DFT results

1. OsTmH$_{5}$ in Cmcm: PBEsol, with HSE06's band energies momentum relaxation time of electrons 11 fs, electron mobility from full matrix elements, along the best axis 53 cm²/(V s), size of the Seebeck coefficient with 10¹⁸ electrons per cm³, by that model 540 μV/K, electrons' density-of-states mass on HSE06's bands 2.36 mₑ, weighted electron mobility, the mobility times the density-of-states mass to the power 3/2 110 cm²/(V s)